Calculated properties

1. pristine (-111) facet of m-ZrO2, surface Zr atom (bonded to 6 O and H, and to C of the adsorbate; 1.5 Å below the adsorbate-free surface's top heavy atom) beside intact adsorbed Hf(NEtMe)4, surface concentration Γ = 0.75 nm⁻²: HSE06 ΔSCF on r2SCAN+rVV10 geometries (remark: its lab check passed, but had no case like this; less sure, as electrons probably drifted into a level that the hole pulls down; less sure for a transition metal in a compound) core-level Zr 3d5/2 binding-energy shift (relative to the substrate's own line) -0.04 eV